Formula  System  Method  Remark  Electric quadrupole coupling constant C_Q of the O-17 nucleus [MHz]  ηQ
InGaZnO4 in the amorphous state  O atom (bonded to 4 In; 3.46 Å from the defect) at an O vacancy holding one H (charge -1; as H on metal; the missing O was bonded to 1 In, 1 Ga and 2 Zn; nearest metals Ga at 2.0 Å, In at 2.1 Å, Zn at 2.3 Å, Zn at 2.4 Å and In at 3.6 Å)  r2SCAN meta-GGA  such values missed their lab check; a learned potential made the glass; it may ionize in a larger cell; metals trap two of the electrons, and in HSE06 such forms are almost never as stable as charge +1; the sign means little, as η is near 1  -1.82  0.94